Calculated properties

Q: What does PBEsol give for Nb8Ru (space group I4/mmm) (+0.5% uniaxial strain along [100])?
A: The DOS near E<sub>F</sub> (about ±0.2 eV) is 0.935 states/eV per atom, the energy relative to the unstrained structure is 0.274 meV/atom and the applied uniaxial stress (σ > 0 for tension) is 1.030 GPa.

Task: estimate the HSE06 result for TiTaMoIr (space group No. 216).
Answer: DOS near E<sub>F</sub> (about ±0.2 eV) 0.178 states/eV per atom, ⟨v<sub>F</sub>⟩ 4.050 10⁵ m/s, isotropic shear modulus μ (Hill approximation) 130.9 GPa, E<sub>VRH</sub> 336.1 GPa, c<sub>11</sub> 502.5 GPa and c<sub>12</sub> 138.1 GPa

Task: estimate the AM05 result for RuPdAs (space group No. 216).
Answer: DOS near E<sub>F</sub> (about ±0.2 eV) 0.444 states/eV per atom and ⟨v<sub>F</sub>⟩ 6.465 10⁵ m/s

Q: What does SCAN give for VNbFe<sub>4</sub> (space group No. 216) (remark: doubtful: the cells may be in different spin or electronic states, so their differences needn't come from the stated change)?
A: The DOS near E<sub>F</sub> (about ±0.2 eV) is 0.715 states/eV per atom, the spin polarization ratio near the Fermi energy is 28.65 % and the highest spin magnetic moment among all atomic sites is 2.277 μB.

Q: What does mBEEF give for YSi2 (space group P6/mmm) (+1% uniaxial strain along [0001])?
A: The DOS near E<sub>F</sub> (about ±0.2 eV) is 0.525 states/eV per atom, the ⟨v<sub>F</sub>⟩ is 7.338 10⁵ m/s, the energy relative to the unstrained structure is 0.438 meV/atom and the applied uniaxial stress (σ > 0 for tension) is 0.953 GPa.

Task: estimate the HSE06 result for HfZn<sub>3</sub>Ga<sub>3</sub> (space group No. 166) (-1% isotropic strain within the (0001) plane).
Answer: DOS near E<sub>F</sub> (about ±0.2 eV) 0.214 states/eV per atom, energy relative to the unstrained structure 2.504 meV/atom and average of the two in-plane principal stresses (tension taken as positive) -2.321 GPa

Task: estimate the LDA result for Zr2Co3Ni (space group R-3m) (-0.75% biaxial strain in the (10-10) plane).
Answer: DOS near E<sub>F</sub> (about ±0.2 eV) 1.235 states/eV per atom

Task: estimate the LDA result for ordered YTe<sub>0.5</sub>S<sub>0.5</sub> (space group No. 160).
Answer: DOS near E<sub>F</sub> (about ±0.2 eV) 0.168 states/eV per atom, ⟨v<sub>F</sub>⟩ 3.399 10⁵ m/s, relative total energy (P63/mmc phase taken as zero) 19.36 meV/atom, isotropic shear modulus μ (Hill approximation) 54.01 GPa, E<sub>VRH</sub> 135.2 GPa and ν (Hill average) 0.252

Q: What does LDA give for RuCo2NiAl2 (space group P3m1)?
A: The DOS near E<sub>F</sub> (about ±0.2 eV) is 1.036 states/eV per atom, the spin polarization ratio near the Fermi energy is 8.58 % and the highest spin magnetic moment among all atomic sites is 0.351 μB.

Q: What does LDA give for CaWF<sub>6</sub> (space group No. 225)?
A: The DOS near E<sub>F</sub> (about ±0.2 eV) is 1.755 states/eV per atom.

Q: What does LDA give for Mo<sub>2</sub>V<sub>2</sub>C<sub>3</sub> (space group No. 160) (at 16 gigapascals)?
A: The DOS near E<sub>F</sub> (about ±0.2 eV) is 0.558 states/eV per atom.

Q: What does r2SCAN give for TaTiCo<sub>6</sub> (space group No. 25) (remark: doubtful)?
A: The DOS near E<sub>F</sub> (about ±0.2 eV) is 0.768 states/eV per atom, the spin polarization ratio near the Fermi energy is -46.55 %, the isotropic shear modulus μ (Hill approximation) is 81.96 GPa, the E<sub>VRH</sub> is 214.6 GPa, the highest spin magnetic moment among all atomic sites is 1.613 μB and the ν (Hill average) is 0.309.